Simulation summary

W substituting for Ni at the Σ9 (221)[1-10] symmetric tilt grain boundary in CsCl-type NiAl, 1.35 solute atoms per nm²; DFT (r2SCAN) (remark: not checked against measurements; a lower structure may exist); segregation energy at the most favourable site relative to the corresponding bulk NiAl site, negative if bound: -0.79 eV